Calculated properties

r2SCAN+rVV10 on rev-vdW-DF2 geometries run on bare GaN(10-10), ordered monolayer of the phosphonic acid C6H7O3P (R-PO(OH)2 → RPO3H* + H*, R = phenyl, H* on a surface anion), 4.06 molecules per nm², 2 per cell (remark: not checked against measurements; protons moved, so the layer isn't quite the equation's product) finished: energy change per molecule on reaction of the gas with the uncoated surface (negative if energy is released) = -4.92 eV
RPBE ΔSCF on r2SCAN+rVV10 geometries run on pristine tungsten (110) substrate, C atom (in C6H6N; bonded to H and 2 C, and to W of the surface; C-C 1.46 to 1.47 Å, C-surface W 2.18 Å; one of 3 alike) of the adsorbed product of the step aniline → NHPh* + H* (aniline dissociates at a bond to H), surface coverage 0.88 nm⁻² (remark: not checked against measurements; the product may have lower forms) finished: core-level C 1s binding-energy shift (relative to C bonded to H and 2 C in gaseous aniline, C-C 1.39 to 1.40 Å, after adding the adsorbate-free surface's work function) = -1.13 eV
r2SCAN run on amorphous In-Zn oxide (In:Zn = 1:1), O atom (bonded to 1 In and 3 Zn at 1.99 to 2.26 Å), defect-free, quenched sample 6 (remark: such values missed their lab check; a learned potential made the glass) finished: ¹⁷O C_Q = 4.10 MHz, asymmetry ηQ of the quadrupole coupling tensor = 0.38
r2SCAN run on Si dangling bond (backed by two O and one Si) with added CH3 near the interface of SiO2 on Si(001) (model 2), 0.9 Å into the a-SiO2 from interface 1 (remark: one site in one model; the defect moves or rebonds away from this site; the site was built around H, so may be tight; a lower structure may be missing; its depth differs with its charge; not checked against measurements) finished: binding energy of CH3 (positive for bound) referenced to the free CH3 radical, EF at the valence-band maximum of Si = 1.90 eV, passivation energy relative to a free CH3 radical (positive for binding), mid-gap Fermi level in Si = 2.28 eV, Eb (>0 bound, free CH3 radical reference) with EF at the CBM of Si = 2.66 eV
rev-vdW-DF2 run on pristine (110) facet of Ta, ordered monolayer of the phosphonic acid C6H7O3P (R-PO(OH)2 → RPO3* + H2, R = phenyl), 3.72 molecules per square nanometre, with 2 in the computational cell (remark: this kind of calculation missed its lab check) finished: monolayer thickness (top atom of the uncoated surface to top atom of the molecules, excluding H) = 6.8 angstrom
TASK run on Ga on Al's site near the interface of amorphous Al2O3 on amorphous In3GaZn2O8, 1.7 Å into the amorphous Al2O3 from interface 1, at a site bonded to 4 O (remark: one site in one model; shallow levels aren't counted) finished: stable defect charge from VBM to CBM of amorphous In3GaZn2O8 = 0.00 e
G0W0@ωB97X-D3(BJ)//ωB97X-D3(BJ) run on gaseous CuCp(NH3), name: ammine(cyclopentadienyl)copper (remark: not checked against measurements) finished: binding energy of the occupied level numbered 7 from the HOMO, degenerate sets counted once = 12.7 eV, binding energy of the occupied level numbered 8 from the HOMO, degenerate sets counted once = 14.0 eV, binding energy of the occupied level numbered 9 from the HOMO, degenerate sets counted once = 16.5 eV, binding energy of the occupied level numbered 10 from the HOMO, degenerate sets counted once = 16.9 eV, binding energy of the occupied level numbered 11 from the HOMO, degenerate sets counted once = 18.3 eV, binding energy of the occupied level numbered 12 from the HOMO, degenerate sets counted once = 21.3 eV
PBEsol + non-self-consistent spin-orbit coupling on rescaled r2SCAN geometries run on Ta2N (tantalum heminitride) (space group No. 164), unsupported nanowire of diameter 0.62 nm with its axis along [10-10], made, 12 atoms per unit cell, composition Ta8N4, T = 300 K, transport along the wire axis (remark: not checked against measurements; run without spin, though it may be magnetic) finished: ballistic conductance Gb = 3.24 G₀, G_ballistic/A = 0.841 ×10¹⁵ S/m², ballistic conductance per unit area relative to bulk = 1.28, σ/σ_bulk (same constant τ) = 0.505